Calculated properties

Crystal & Case & Method & Remark & ΔE of reaction with adsorbates at infinite separation [eV] \\
\hline
reaction SiH3CH3* → CH3* + SiH3* on Si-terminated MnP-type RhSi(011) (axes b < a < c) precovered with 4.4 CH2CHCH2 per nm² & slab area 1.58 × 10⁻¹⁴ cm² per cell & RPBE//rev-vdW-DF2 & not checked against measurements; the layer rearranges into a higher form than its reference, and a lower one may exist & 0.68 \\